First-principles data

Within PBEsol, the (010) facet of monoclinic In$_6$P$_5$As [Cm, #8] (6.3 Å thick film) is found to have an IP of 5.11 eV.
Within HSE06@PBE, the (001) facet of monoclinic rubidium lithium fluoride (RbLiF$_2$) [C2/c, #15] (7.7 Å thick film) is found to have an IP of 7.83 eV.